First-principles data

* cyclo[C(CHCH3)CHCHCHCH] surface species on iridium (211): rev-vdW-DF2 adsorption-induced change in zero-point energy 0.02 eV, adsorbate net charge from Bader charge analysis -0.09 e, ΔΦ upon adsorption (1 adsorbate per 1.09 nm²) -1.04 eV, top harmonic vibrational frequency of the adsorbed species 3119 cm⁻¹